Computed values

Compound & Space group & Case & Functional & Remark & Isotropic hyperfine parameter a(⁶⁹Ga) [MHz] & Anisotropic part (A∥ − a_iso)/2 of the ⁶⁹Ga hyperfine interaction [MHz] \\
\hline
InGaZnO4 & P2/m & Mn on the Ga site (MnGa), Ga and Zn ordered in rows, charge 0, spin 2, about Cs symmetry, nucleus: Ga with 5 O at 1.87 to 2.18 Å, 3.33 Å from the atom with the most spin, mean of 2 alike & hybrid DFT (HSE06) & the isotropic part lacks core polarization & 11.4 & 0.69 \\